Simulation summary

r2SCAN predicts that $\mathrm{O_{N}}$ (site 2 of 3) in Hf$_{5}$TiC$_{3}$N$_{3}$ in P3m1, #156 (1/9 substitution) has a substitution energy E$_{sub}$ of -1.3 eV. HSE06 predicts that the (010) surface of CaMgNi2In4 in Amm2 (4.2 Å film) (remark: doubtful: it includes the strain energy of another functional's geometry) has a specific surface energy of 0.9 J/m2. optB88-vdW gives the (0001) surface of Y4Ru2Ag in R-3m (7.7 Å film) a density of electronic states g(E) within roughly 0.2 eV on either side of the Fermi level of 0.575 states/eV per atom. In the lab, undoped YCuO2 (phase not stated) shows an optical gap of 3.5 eV. BEEF-vdW predicts that Si substituting for O in delafossite YCuO2 in R-3m (1 in 14) has a calculated largest E$_{g}$ near the Fermi energy of 0.860 eV and a calculated E$_{gap}$ (HOMO-LUMO) of 0.860 eV. r2SCAN predicts that $\mathrm{Vac_{Cr}}^{0}$ in TiCrC$_{2}$ in P6$_{3}$/mmc, #194 (periodic cell with 32 atoms) has an average outward relaxation of the first-neighbor shell around the defect of -0.243 Å and a maximum host-atom displacement Δr$_{max}$ of 0.359 Å. DD-RSH-CAM predicts that CsKCuBrCl$_{6}$ in I-4m2, #119 has a calculated band gap of 1.7 eV. rev-vdW-DF2 gives Br$_{4}$I$_{3}$Cl in Imm2, #44 a calculated band gap of 1.0 eV. r2SCAN predicts that a neutral La vacancy in LaPd7 in Fm-3m (32-atom cell) has an average outward relaxation of the first-neighbor shell around the defect of -0.125 Å and a maximum host-atom displacement Δr$_{max}$ of 0.125 Å. PET-OMAD-S (machine-learned potential) gives the (110) surface plane of Ba$_{2}$AuCu in Fm-3m, #225 (slab thickness = 8.2 Å) a specific surface energy of 0.4 J/m2. PET-OMAD-S (machine-learned potential) gives the (100) surface of HfZrTi2As2 in I4mm (5.6 Å film) a specific surface energy of 1.9 J/m2. PBEsol gives $\mathrm{Sb_{Si}}$ in V$_{4}$C$_{2}$Si in Cmcm, #63 (1/6 substitution) a density of electronic states g(E) within roughly 0.4 eV on either side of the Fermi level of 0.626 states/eV per atom. r2SCAN gives Ge$_{9}$C in Imm2, #44 a lattice parameter a of 3.860 Å, a unit cell dimension b of 19.35 Å, a c of 5.442 Å, a mass density of 5.438 g cm⁻³, a ⟨d$_{NN}$⟩ of 2.276 Å and a shortest interatomic distance of 2.011 Å. PBEsol gives the (001) surface plane of B1 AgF (slab thickness = 7.3 Å) a density of electronic states g(E) within roughly 0.2 eV on either side of the Fermi level of 0.277 states/eV per atom. r2SCAN predicts that the neutral Pt vacancy in CoPtNiSi6 in P3m1, No. 156 (periodic cell with 36 atoms) has an average outward relaxation of the first-neighbor shell around the defect of -0.217 Å and a maximum host-atom displacement Δr$_{max}$ of 0.297 Å. r2SCAN gives $\mathrm{Sb_{Sn}}$ (site 1 of 2) in CsRbMgSn in Amm2, #38 (1/8 substitution) (remark: doubtful) a total spin moment m$_{s}$ of the cell of 0.250 μB and a highest spin moment of any atom of 0.024 μB. LDA predicts that substitutional vanadium on the germanium site in CaMnGe$_{2}$O$_{7}$ in C2, #5 (1/6 substitution) has a total spin moment m$_{s}$ of the cell of 10 μB and a highest spin moment of any atom of 3.540 μB. HSE06 predicts that Au$_{2}$Zn$_{3}$ in Fdd2, #43 has a density of electronic states g(E) within roughly 0.2 eV on either side of the Fermi level of 0.213 states/eV per atom. MACE-MPA-0 (machine-learned potential) gives the (110) surface plane of MnFe$_{2}$CoPt$_{2}$ in P4mm, #99 (slab thickness = 3.7 Å) a specific surface energy of 2.0 J/m2. PBEsol gives substitutional vanadium on the zirconium site in Sr$_{2}$ZrAlO$_{6}$ in Fm-3m, #225 (1/4 substitution) a density of electronic states g(E) within roughly 0.4 eV on either side of the Fermi level of 0.404 states/eV per atom. r²SCAN+SOC predicts that the (010) surface plane of BaCaZn in C2/m, #12 (slab thickness = 6.7 Å) has a work function φ of 2.4 eV. r2SCAN gives the (0001) surface plane of MgNi$_{3}$ in P6$_{3}$/mmc, #194 (slab thickness = 8.2 Å) a density of electronic states g(E) within roughly 0.2 eV on either side of the Fermi level of 0.805 states/eV per atom, an electron spin polarization in an energy window around E$_{F}$ of -63.61 % and a highest spin moment of any atom of 0.604 μB. r2SCAN predicts that $\mathrm{Ru_{i}}^{0}$ in 6H-perovskite Ba$_{3}$LaRu$_{2}$O$_{9}$ (periodic cell with 30 atoms) has a maximum host-atom displacement Δr$_{max}$ of 0.517 Å. HSE06 gives $\mathrm{Vac_{Pb}}^{0}$ (site 3 of 3) in Pb$_{3}$Sn$_{2}$Se$_{4}$Te in Cm, #8 (periodic cell with 30 atoms) a calculated largest E$_{g}$ near the Fermi energy of 0.717 eV and a calculated E$_{gap}$ (HOMO-LUMO) of 0.000 eV. HISS predicts that Hf3TaSiGe in Aem2 has a density of electronic states g(E) within roughly 0.4 eV on either side of the Fermi level of 0.312 states/eV per atom.